Simulation summary

| Crystal | Space group | Functional | Colour CIELAB (L*) | Colour CIELAB (a*) | Colour CIELAB (b*) | Colour CIELAB (C*) |
|---|---|---|---|---|---|---|
| NbFe₄Si₂ | P4₂/mnm | r²SCAN | 80 | -2 | 3 | 4 |
| Ir₂ZnSi | P4/mmm | r²SCAN | 74 | -2 | 4 | 4 |
| V2Ni8Ge | C2/m | r²SCAN | 83 | 0.00 | -1 | 1 |
| Zr₃SiC | Cmcm | r²SCAN | 72 | -1 | 1 | 2 |